Calculated properties

Ni-Ti compound NiTi₂ in #225, (111) slab, 16.9 Å film by PBE -> surface energy 1.41 J/m2
Fe-Co compound FeCo₄ in #139, (110) slab, 5.3 Å film by SevenNet-0 (machine-learned potential) -> surface energy 2.37 J/m2
Hg₃S₂Te in #156, (11-20) slab, 4.4 Å film by PBE+D3(BJ) (remark: doubtful: it includes the strain energy of another functional's geometry) -> surface energy 0.23 J/m2
YVO4 in I41/amd, (100) surface, 10.7 Å film by PBEsol -> surface energy 0.57 J/m2
delta-Pd₂Al₃ in #164, (0001) slab, 20.9 Å film by PBE -> surface energy 1.42 J/m2
white tin (Sn), (100) slab, 11.7 Å film by optB86b-vdW (remark: doubtful: it includes the strain energy of another functional's geometry) -> surface energy 0.59 J/m2; vs experiment: Sn (I41/amd): mean surface energy = 0.685 J/m² (at the melting point)
beta-Ga₂O₃, (100) slab, 18.2 Å film by WC (remark: doubtful: it includes the strain energy of another functional's geometry) -> surface energy 0.75 J/m2
chalcopyrite CuTlSe₂, (110) slab, 6.2 Å film by CHGNet 0.3.0 (machine-learned potential) -> surface energy 0.15 J/m2
Ir-Co compound IrCo₂ in #71, (100) slab, 6.4 Å film by PBEsol (remark: doubtful) -> surface energy 3.30 J/m2
CdMnTe₂ (cadmium manganese telluride) in #156, (11-20) slab, 6.8 Å film by PBEsol (remark: not the ground state) -> surface energy 0.32 J/m2
InAl4P2As3 in R3m, (11-20) surface, 6.0 Å film by PBEsol -> surface energy 0.82 J/m2
WMoC2 in Imm2, (100) surface, 8.8 Å film by PBE -> surface energy 3.55 J/m2